Calculated properties

## intermetallic VRh2Ga in #123, (110) face, 5.9 Å thick film
r2SCAN+SOC results
γ_surf: 2.15 J/m²

## calcium magnesium phosphide (CaMg5P4) in #164, (11-20) face, 8.4 Å thick film
r2SCAN results
γ_surf: 0.98 J/m²

## V5Pd7 in C2/m, (100) surface, 12.2 Å film
MEAM (force field) results
γ_surf: 2.26 J/m²

## MgZrSb2 in P-3m1, (10-10) surface, 3.5 Å film
r2SCAN results
γ_surf: 0.93 J/m²

## Zr8Cu in I4/mmm, (001) surface, 6.3 Å film
PBEsol results
γ_surf: 1.62 J/m²

## Ir4Al in I4/m, (101) surface, 9.7 Å film
LDA results
remark: doubtful: it includes the strain energy of another functional's geometry
γ_surf: 3.26 J/m²

## strontium lanthanum silicide (SrLaSi4) in #119, (100) face, 4.4 Å thick film
PBEsol results
γ_surf: 1.09 J/m²

## intermetallic PdAgSn4 in #123, (101) face, 15.1 Å thick film
HISS results
remark: doubtful: it includes the strain energy of another functional's geometry
γ_surf: 0.54 J/m²